Computed values

bimolecular gas-phase exchange MoH(O)2F + SiH4 → MoH2(O)2 + SiH3F by ωB97X-D3(BJ) → Mo-F distance (reacting bond in the first reactant) 1.85 Å, Mo-F Mayer bond order (reacting bond in the first reactant) 0.82, Hirshfeld charge on the Mo in the first reactant 0.97 e, Si-H distance (reacting bond in the second reactant) 1.48 Å, Si-H Mayer bond order (reacting bond in the second reactant) 0.96, Hirshfeld charge on the Si in the second reactant 0.29 e